| compound | case | functional | remark | result |
|---|---|---|---|---|
| TiC (100), bare | reaction Hf(NMe2)4 → Hf(NMe2)3* + NMe2* (Hf(NMe2)4 = tetrakis(dimethylamido)hafnium), A = 1.21 nm² per cell | r2SCAN+rVV10 | this method missed its lab check on barriers; crowded by its periodic images | transition-state energy relative to the adsorbed state 1.18 eV; TS energy relative to separated reactants -1.48 eV |
| wurtzite CoO(0001) with 5.7 bridging OH per nm² (a model of native cobalt oxide) | reaction C2H5O* + H2O → EtOH + OH* at a full inhibitor layer of ethanol (bound by EtOH + OH* → C2H5O* + H2O; 5.7 per nm²), cell footprint 1.40 nm², gas pressure set to 10 Pa | transition-state theory on optB88-vdW//r2SCAN+rVV10 | r2SCAN+rVV10 missed its lab check on layers' densities and losses; the reference surface relaxed to a lower form; this method nearly closes the oxide's gap | base-10 logarithm of the reverse rate coefficient in s⁻¹ at 250 °C 10.6; Arrhenius activation energy of the gaseous product's desorption step, 250 °C 0.66 eV; base-10 logarithm of the product desorption rate constant in s⁻¹ at 250 °C 11.1; log10 of the fraction of impinging molecules that react at 250 °C -2.8 |
| a-HfO2 with an OH site density of 6.7 sites/nm² | reaction [C6H6N]* + LaCp3 → C5H5* + [C6H6N]La(C5H5)2 (LaCp3 = tris(cyclopentadienyl)lanthanum) at a full inhibitor layer of aniline (bound by aniline + OH* → C6H6N* + H2O; 4.2 per nm²), A = 1.19 nm² per cell | rev-vdW-DF2//r2SCAN+rVV10 | not checked against measurements; one patch of a glass that a learned potential made | energy of the adsorbed products relative to the separated reactants 0.51 eV; overall energy change of reaction from isolated reactants to isolated products 1.84 eV |
| TiN (100), bare | reaction [C2H4S2]H* + MoO2Cl2 → [C2H4S2]MoO2Cl* + HCl at a full inhibitor layer of 1,2-ethanedithiol (bound by ethanedithiol → C2H5S2* + ½ H2; 3.4 per nm²), cell footprint 1.78 nm², gas pressure set to 10 Pa | transition-state theory on r2SCAN+rVV10 | not checked against measurements; a higher saddle may lie on the way; an unconfirmed saddle; the reference layer relaxed to a lower form; with estimated vibrations | E_a(from adsorbed state, 400 °C) in the Arrhenius rate law 0.83 eV; log10 of the attempt frequency for reaction from the adsorbed state in s⁻¹ at 400 °C 13.2; decadic logarithm of the rate coefficient in s⁻¹ for reaction out of the adsorbed state at 400 °C 7.0; log10 of the fraction of impinging molecules that react at 400 °C 0.0 |